DFT results

BEEF-vdW on rescaled rev-vdW-DF2 geometries predicts that Ga in place of one N atom 0.8 Å below the N-terminated ε-TaN(10-11) surface (Ga relaxes off the site) (remark: the same calculation in rev-vdW-DF2 missed its lab check on pure metals) has a substitution energy (Ga taken from gaseous GaH3 minus 3/2 H2, N returned to gaseous NH3 minus 3/2 H2) of -0.22 eV and a segregation energy (from the like site 4.8 Å deep, negative if this site is favored) of -5.84 eV.